DFT results

When tetragonal ordered Rb0.5K0.5Cl (P4/mmm) (periodic 1/1 multilayer) is calculated with HSE06, the calculated band gap is 6.12 eV. When Cu2AgIn (P4/mmm) is calculated with WC, the bulk modulus is 123 GPa. When CaAl2Si2-type Cd2BaAs2 (P-3m1) is calculated with PBE, the formation energy is -0.65 eV per atom. We ran PW91 on cristobalite-like GeSe2 (I-42d) and found that its electron effective mass is 0.56 electron masses.